Simulation summary

Compound & Symmetry & System & Method & Remark & Result \\
\hline
Bi$_{2}$Ni$_{3}$Te$_{2}$ & No. 12 & - & PET-OMat-S (machine-learned potential) & without LO-TO splitting & highest zone-center phonon 195 cm-1 \\
Al$_{6}$As$_{7}$Ga & No. 146 & neutral vacant aluminum site (VAl) (site 2 of 2), 56-atom cell & r2SCAN+rVV10 & - & net spin moment of the cell 3 μB; largest spin moment on one atom 0.335 μB \\